DFT results

| formula | symmetry | case | functional | remark | surface energy σ [J/m^2] |
|---|---|---|---|---|---|
| InTaO4 (indium tantalate) | Cmmm, #65 | (100) surface, film 10.1 angstroms in thickness | r2SCAN | - | 2.53 |
| Al2 As3 Ga1(10-10) surface | P63mc, #186 | film 3.5 angstroms in thickness | HSE06 | - | 0.55 |
| Ni1 Ti2 Zn5(100) surface | I4/mmm, #139 | film 7.7 angstroms in thickness | PBEsol | - | 1.69 |
| Ge2 La2 N1 Sc2(100) surface | I4/mmm, #139 | film 8.7 angstroms in thickness | r2SCAN | - | 1.34 |
| Au1 Co2 Cu3 Sn6(11-20) surface | P312, #149 | film 10.6 angstroms in thickness | HSE06 | doubtful: it includes the strain energy of another functional's geometry | 1.06 |
| Hf2CrN3 | Immm | (010) surface, 8.9 Å film | HSE06 | doubtful: it includes the strain energy of another functional's geometry | 1.14 |
| Nb2Si | I4/mcm | (101) surface, 7.8 Å film | HSE06 | doubtful: it includes the strain energy of another functional's geometry | 2.59 |
| V2W | P63/mmc | (10-10) surface, 4.2 Å film | HSE12 | doubtful: it includes the strain energy of another functional's geometry | 3.53 |
| NiAs-type nickel polonide(10-10) surface | - | film 14.4 angstroms in thickness | r2SCAN | - | 0.53 |
| Co4 Ge6 Zr1(001) surface | I-42m, #121 | film 12.8 angstroms in thickness | r2SCAN+rVV10 | - | 1.52 |
| Se1 Te2 Y3(110) surface | I4/mmm, #139 | film 8.9 angstroms in thickness | HISS | doubtful: it includes the strain energy of another functional's geometry | 0.44 |
| As5 P1 Sc6(010) surface | C2/m, #12 | film 11.4 angstroms in thickness | HSE06 | doubtful: it includes the strain energy of another functional's geometry | 1.44 |
| Ir4CuAl5 | P4/mmm | (110) surface, 6.3 Å film | PET-MAD-S 1.6 (machine-learned potential) | - | 2.05 |
| Ni1 P1 Ta1(100) surface | Pnma, #62 | film 9.1 angstroms in thickness | HISS | doubtful: it includes the strain energy of another functional's geometry | 2.87 |
| Ga2 Ir1 Sr2(010) surface | C2/m, #12 | film 8.7 angstroms in thickness | HISS | doubtful: it includes the strain energy of another functional's geometry | 0.78 |
| MgHgTe2 | Pmn21 | (100) surface, 9.2 Å film | r2SCAN+rVV10+SOC | doubtful: it includes the strain energy of another functional's geometry | 0.35 |